DFT results

Calculations on FeCo3Ni3B3 (P63mc, No. 186) with PBEsol yield a formation energy from the elements of -0.27 eV per atom.